DFT results

Q: What does DFT-r2SCAN give for MgPd3 [I4/mmm]?
A: The L* value is 81, the redness (a*) is -1, the colour coordinate b* is 1 and the C*<sub>ab</sub> is 1.

Q: What does DFT-HSE06 give for cattiite (Mg<sub>3</sub>(PO<sub>4</sub>)<sub>2</sub>·22H<sub>2</sub>O)?
A: The calculated lowest direct bandgap is 6.82 eV and the calculated E<sub>g</sub>^SOC is 6.82 eV.

Q: What does r2SCAN+U shifted to the HSE06 gap give for strontium nickel tungstate [C2/m]?
A: The direct-transition absorption onset at α = 1 × 10⁴ cm⁻¹ is 4.58 eV, the calculated E<sub>onset</sub> − E<sub>g</sub> is 0.16 eV, the direct-transition absorption onset at α = 10 × 10⁴ cm⁻¹ is 4.70 eV, the α<sub>direct</sub> at λ = 589 nm is 0.00 per μm and the η<sub>max</sub> of an ideal 0.5 μm thick solar cell (direct transitions only) is 0.0 %.

Task: estimate the DFT-r2SCAN result for Cr4AlSi [P4/mmm].
Answer: avg. Bader vol. (Cr) 12.5 Å³, avg. Bader vol. (Al) 11.2 Å³ and avg. Bader vol. (Si) 14.2 Å³

Q: What does DFT-r2SCAN give for Ti<sub>2</sub>CrNi [Fm-3m]?
A: The ε<sub>1</sub> at 633 nm is -1.5 and the imaginary permittivity ε″ at 633 nm is 22.

Q: What does DFT-r2SCAN give for MnCoNiAl [F-43m]?
A: The average volume per atom is 11.8 Å^3/atom.

Q: What does DFT-HSE06 give for monoclinic KTi2Se4 [P2/m]?
A: The maximum absolute site-projected moment within Ti spheres is 0.73 μB.

Task: estimate the DFT-HSE06 result for Y<sub>2</sub>CoO<sub>5</sub> [Pnma].
Answer: maximum absolute site-projected moment within Co spheres 2.31 μB and maximum absolute site-projected moment within O spheres 0.38 μB

Q: What does DFT-r2SCAN give for FeZn<sub>6</sub> [Fm-3m]?
A: The first-neighbor distance r(Fe–Zn) is 2.62 angstrom.

Q: What does r2SCAN+rVV10 give for Tl<sub>3</sub>BiSc<sub>2</sub>Te<sub>6</sub> [C2/m]?
A: The N(E<sub>F</sub>) with SOC is 0.04 per eV per atom.

Q: What does r2SCAN+rVV10 give for SrAgTe<sub>2</sub>Se<sub>4</sub> [I-42m]?
A: The Bader partial charge averaged over Ag sites is 0.30 e, the Bader partial charge averaged over Sr sites is 1.55 e, the Bader partial charge averaged over Te sites is 0.44 e and the Bader partial charge averaged over Se sites is -0.68 e.

Task: estimate the DFT-r2SCAN result for Ba<sub>3</sub>Pd<sub>3</sub>Ge [Cmcm].
Answer: Bader partial charge averaged over Ba sites 1.13 e, Bader partial charge averaged over Pd sites -0.95 e and Bader partial charge averaged over Ge sites -0.55 e

Q: What does DFT-HSE06 give for NaEuS<sub>2</sub> [R-3m]?
A: The calculated lowest direct bandgap is 1.51 eV.

Q: What does DFT-r2SCAN give for Li<sub>4</sub>BiGaO<sub>6</sub> [C2]?
A: The m<sub>e</sub>* is 0.64 m_e.

Task: estimate the DFT-r2SCAN result for RaSrCu<sub>3</sub>AmO<sub>7</sub> [Pmm2].
Answer: net spin moment 0.00 μ_B/atom

Q: What does r2SCAN+U give for Ra<sub>2</sub>FePuO<sub>6</sub> [Fm-3m]?
A: The calculated band gap E<sub>g</sub> is 0.93 eV.

Task: estimate the r2SCAN+rVV10 result for C11H10N4O [Aea2].
Answer: Bader partial charge averaged over C sites 0.45 e, Bader partial charge averaged over H sites 0.17 e, Bader partial charge averaged over O sites -1.25 e and Bader partial charge averaged over N sites -1.33 e

Task: estimate the DFT-r2SCAN result for ZrNi<sub>15</sub>In<sub>4</sub> [P4/mmm].
Answer: average volume per atom 12.7 Å^3/atom

Task: estimate the DFT-r2SCAN result for SrCa<sub>3</sub>La<sub>2</sub>Sb<sub>2</sub>O<sub>12</sub> [P1].
Answer: elastic stiffness C24 -2.1 GPa, elastic stiffness C25 -12.1 GPa, elastic stiffness C26 2.6 GPa, elastic stiffness C34 -2.9 GPa, elastic stiffness C35 15.4 GPa and elastic stiffness C36 0.0 GPa

Q: What does DFT-r2SCAN give for ScAgAl<sub>2</sub> [Pnma]?
A: The avg. Bader vol. (Sc) is 12.4 Å³, the avg. Bader vol. (Ag) is 25.2 Å³ and the avg. Bader vol. (Al) is 17.0 Å³.

Q: What does r2SCAN+rVV10 give for Rb2Y2ZrSe6 [C2/m]?
A: The average volume per atom is 31.2 Å^3/atom.

Q: What does DFT-r2SCAN give for Sr<sub>2</sub>Ag<sub>3</sub>Ga<sub>5</sub> [P-4m2]?
A: The V<sub>zz</sub>(Sr) is -2.11 ×10²¹ V/m², the quadrupole asymmetry parameter for strontium is 0.99, the magnitude of the Sr quadrupole coupling constant is 15.5 MHz and the position of the highest-frequency peak in the strontium NQR spectrum is 2.37 MHz.

Q: What does DFT-r2SCAN give for MgCuAuIn [F-43m]?
A: The first-neighbor distance r(Cu–In) is 2.82 angstrom, the first-neighbor distance r(Mg–Au) is 2.82 angstrom and the first-neighbor distance r(Mg–Cu) is 2.82 angstrom.

Q: What does DFT-r2SCAN give for CeFe4As12 [Im-3]?
A: The free-carrier plasma frequency is 0.28 eV, the Fermi-surface rms average of v<sub>F</sub> is 1.03 ×10⁵ m/s, the ρ·λ is 878 ×10⁻¹⁶ Ω m² and the transport spin polarization is 100 %.